Simulation summary

orthorhombic KSi3P3 (Pnma); PET-OMAD-S (machine-learned potential); arithmetic mean of the Voigt and Reuss shear moduli: 18.58 GPa; Hill-averaged Young's modulus: 44.73 GPa; highest Γ-point phonon frequency of the simulation cell: 502.6 cm⁻¹; Poisson's ratio (Voigt–Reuss–Hill average): 0.203; longitudinal acoustic velocity (polycrystalline average): 4.675 km/s; vt (polycrystal): 2.853 km/s
hexagonal Mg2Co (P6_222); EAM (force field) (remark: doubtful: it relaxed to a cell whose proportions differ from the given one's by over 8%); arithmetic mean of the Voigt and Reuss shear moduli: 19.55 GPa; Hill-averaged Young's modulus: 53.39 GPa; elastic modulus C11: 96.04 GPa; elastic modulus C12: 50.72 GPa; elastic modulus C13: 52.14 GPa; elastic modulus C33: 95.11 GPa
monoclinic WGeSi (Cm); MACE-MPA-0 (machine-learned potential); arithmetic mean of the Voigt and Reuss shear moduli: 160.7 GPa; Hill-averaged Young's modulus: 390.9 GPa; Poisson's ratio (Voigt–Reuss–Hill average): 0.216
monoclinic In4AlP4Sb (Cm); GGA-PBE; arithmetic mean of the Voigt and Reuss shear moduli: 30.08 GPa; Hill-averaged Young's modulus: 76.35 GPa
trigonal CeOS (P3m1); PBE+D3(BJ); arithmetic mean of the Voigt and Reuss shear moduli: 23.35 GPa; Hill-averaged Young's modulus: 62.24 GPa; elastic modulus C11: 154.3 GPa; elastic modulus C12: 59.54 GPa; elastic modulus C13: 36.83 GPa
cubic Ca3CTe (Pm-3m); MACE-MPA-0 (machine-learned potential); arithmetic mean of the Voigt and Reuss shear moduli: 26.21 GPa; Hill-averaged Young's modulus: 64.77 GPa; elastic modulus C11: 70.36 GPa; elastic modulus C12: 25.99 GPa; elastic modulus C44: 29.30 GPa; Poisson's ratio (Voigt–Reuss–Hill average): 0.235
monoclinic PtFeCo3Ni3 (C2/m); EAM (force field); arithmetic mean of the Voigt and Reuss shear moduli: 62.26 GPa; Hill-averaged Young's modulus: 168.0 GPa; highest Γ-point phonon frequency of the simulation cell: 310.6 cm⁻¹; alloy formation enthalpy from the Fm-3m parent compounds PtFeNi6 and PtFeCo6: 1.322 meV per atom
tetragonal ZrTa5Au2 (P-4m2); PET-MAD-S 1.6 (machine-learned potential); arithmetic mean of the Voigt and Reuss shear moduli: 53.61 GPa; Hill-averaged Young's modulus: 144.3 GPa; highest Γ-point phonon frequency of the simulation cell: 260.1 cm⁻¹; alloy formation enthalpy from the Pm-3n parent compounds Zr3Au and Ta3Au: 17.88 meV per atom
tetragonal Ga4Ta3NbO16 (I-42m); MACE-MPA-0 (machine-learned potential); arithmetic mean of the Voigt and Reuss shear moduli: 56.71 GPa; Hill-averaged Young's modulus: 153.3 GPa; highest Γ-point phonon frequency of the simulation cell: 901.5 cm⁻¹; alloy formation enthalpy from the I-4m2 parent compounds GaNbO4 and GaTaO4: 0.171 meV per atom
trigonal InAlPAs (P3m1); r²SCAN; arithmetic mean of the Voigt and Reuss shear moduli: 37.47 GPa; Hill-averaged Young's modulus: 95.63 GPa; elastic modulus C11: 123.7 GPa; elastic modulus C12: 48.70 GPa; elastic modulus C13: 36.27 GPa; elastic modulus C33: 151.5 GPa
tetragonal Fe2Pt8Co5Ni (I-42m); SevenNet-l3i5 (machine-learned potential); arithmetic mean of the Voigt and Reuss shear moduli: 52.32 GPa; Hill-averaged Young's modulus: 145.7 GPa; highest Γ-point phonon frequency of the simulation cell: 276.7 cm⁻¹; alloy formation enthalpy from the P-4m2 parent compounds FePt4Ni3 and FePt4Co3: 10.81 meV per atom; Poisson's ratio (Voigt–Reuss–Hill average): 0.393; longitudinal acoustic velocity (polycrystalline average): 4.321 km/s
rhombohedral La2YAlO6 (R-3); GGA-PBE; arithmetic mean of the Voigt and Reuss shear moduli: 51.40 GPa; Hill-averaged Young's modulus: 137.6 GPa; elastic modulus C11: 250.7 GPa; elastic modulus C12: 107.0 GPa
LaSn4 (Cmcm); MACE-MPA-0 (machine-learned potential); arithmetic mean of the Voigt and Reuss shear moduli: 19.86 GPa; Hill-averaged Young's modulus: 52.77 GPa; highest Γ-point phonon frequency of the simulation cell: 139.0 cm⁻¹; Poisson's ratio (Voigt–Reuss–Hill average): 0.329; longitudinal acoustic velocity (polycrystalline average): 3.274 km/s; vt (polycrystal): 1.654 km/s
tetragonal PbSi2Ge3 (I-4m2); GGA-PBE; arithmetic mean of the Voigt and Reuss shear moduli: 34.52 GPa; Hill-averaged Young's modulus: 86.01 GPa; elastic modulus C11: 106.8 GPa; elastic modulus C12: 27.64 GPa; elastic modulus C13: 37.21 GPa; elastic modulus C33: 90.21 GPa
orthorhombic CoNi3B2 (Fmm2); MACE-MPA-0 (machine-learned potential); arithmetic mean of the Voigt and Reuss shear moduli: 104.3 GPa; Hill-averaged Young's modulus: 274.1 GPa; Poisson's ratio (Voigt–Reuss–Hill average): 0.314; longitudinal acoustic velocity (polycrystalline average): 6.888 km/s; vt (polycrystal): 3.584 km/s; ΘD (elastic): 579.5 K
rhombohedral NiSnSb2 (R3m); SevenNet-0 (machine-learned potential); arithmetic mean of the Voigt and Reuss shear moduli: 6.19 GPa; Hill-averaged Young's modulus: 17.84 GPa; elastic modulus C11: 62.39 GPa; elastic modulus C12: 45.37 GPa; elastic modulus C13: 42.73 GPa; elastic modulus C33: 62.32 GPa
rhombohedral Lu4Al3GaO12 (R3); MACE-MPA-0 (machine-learned potential); arithmetic mean of the Voigt and Reuss shear moduli: 83.54 GPa; Hill-averaged Young's modulus: 217.9 GPa; highest Γ-point phonon frequency of the simulation cell: 677.5 cm⁻¹; alloy formation enthalpy from the R32 parent compounds LuAlO3 and LuGaO3: -0.939 meV per atom
In6Ga2Se5S3 (P3m1); MACE-MPA-0+D3(BJ) (machine-learned potential); arithmetic mean of the Voigt and Reuss shear moduli: 17.57 GPa; Hill-averaged Young's modulus: 44.12 GPa; elastic modulus C11: 75.72 GPa; elastic modulus C12: 27.64 GPa; elastic modulus C13: 9.02 GPa; elastic modulus C33: 44.34 GPa
orthorhombic ordered In0.5Ga0.5Se (Pmn2_1); PET-OMAD-S (machine-learned potential); arithmetic mean of the Voigt and Reuss shear moduli: 19.58 GPa; Hill-averaged Young's modulus: 48.28 GPa; Poisson's ratio (Voigt–Reuss–Hill average): 0.233
orthorhombic CrWCN (Pmm2); MACE-MPA-0 (machine-learned potential); arithmetic mean of the Voigt and Reuss shear moduli: 175.7 GPa; Hill-averaged Young's modulus: 453.2 GPa; Poisson's ratio (Voigt–Reuss–Hill average): 0.289
orthorhombic Ga2Al2SbAs3 (Fmm2); PET-MAD-S 1.6 (machine-learned potential); arithmetic mean of the Voigt and Reuss shear moduli: 36.97 GPa; Hill-averaged Young's modulus: 92.68 GPa; highest Γ-point phonon frequency of the simulation cell: 357.6 cm⁻¹; alloy formation enthalpy from the P-4m2 parent compounds GaAlAs2 and GaAlSb2: 19.37 meV per atom
monoclinic LaYNb2O8 (P2); SevenNet-l3i5 (machine-learned potential); arithmetic mean of the Voigt and Reuss shear moduli: 54.06 GPa; Hill-averaged Young's modulus: 142.9 GPa; highest Γ-point phonon frequency of the simulation cell: 762.3 cm⁻¹; Poisson's ratio (Voigt–Reuss–Hill average): 0.322; longitudinal acoustic velocity (polycrystalline average): 6.063 km/s; vt (polycrystal): 3.108 km/s
tetragonal Hf3TiCN3 (P4mm); PET-OMAD-S (machine-learned potential); arithmetic mean of the Voigt and Reuss shear moduli: 164.7 GPa; Hill-averaged Young's modulus: 404.7 GPa; elastic modulus C11: 465.3 GPa; elastic modulus C12: 189.2 GPa; elastic modulus C13: 98.50 GPa; elastic modulus C33: 533.0 GPa
tetragonal Zn2CdHgSe4 (P-42m); PET-OMAD-S+D3(BJ) (machine-learned potential); arithmetic mean of the Voigt and Reuss shear moduli: 19.97 GPa; Hill-averaged Young's modulus: 54.11 GPa; highest Γ-point phonon frequency of the simulation cell: 217.6 cm⁻¹; alloy formation enthalpy from the P-43m parent compounds Zn3CdSe4 and CdHg3Se4: 3.603 meV per atom; Poisson's ratio (Voigt–Reuss–Hill average): 0.355; longitudinal acoustic velocity (polycrystalline average): 3.709 km/s